monoclinic C₁₄H₂₀AuF₁₂N₂O₂ (P2/c) by HSE06+D3(BJ) (remark: doubtful: the cells may be in different spin or electronic states, so their differences needn't come from the stated change) → calculated Eg 0.00 eV
trigonal Ba₃SrGe₂O₆ (P3̄m1), +2% (101̄0) biaxial strain by PBEsol → calculated Eg 2.19 eV